rhombohedral perovskite LaAlO$_{3}$, Gd incorporated on the La sublattice; DD-RSH-CAM (remark: this charge state isn't settled); nearest-neighbor Gd-O distance (charge state +2): 2.34 angstrom; distance of the Gd atom from the lattice site, charge +2: 0.29 angstrom; nearest-neighbor Gd-O distance (charge state 0): 2.41 angstrom; distance of the Gd atom from the lattice site, charge 0: 0.04 angstrom
LiNbO3-type LiTaO$_{3}$, Gd incorporated on the Ta sublattice; r2SCAN meta-GGA; nearest-neighbor Gd-O distance (charge state +2): 2.12 angstrom; distance of the Gd atom from the lattice site, charge +2: 0.11 angstrom; nearest-neighbor Gd-O distance (charge state -1): 2.16 angstrom; distance of the Gd atom from the lattice site, charge -1: 0.04 angstrom; nearest-neighbor Gd-O distance (charge state -2): 2.16 angstrom; distance of the Gd atom from the lattice site, charge -2: 0.08 angstrom
rhombohedral BaTiO3 (space group R3m), Gd on Ba's site; DD-RSH-CAM (remark: this charge state isn't settled); nearest-neighbor Gd-O distance (charge state +1): 2.34 angstrom; distance of the Gd atom from the lattice site, charge +1: 0.40 angstrom; nearest-neighbor Gd-O distance (charge state 0): 2.35 angstrom; distance of the Gd atom from the lattice site, charge 0: 0.42 angstrom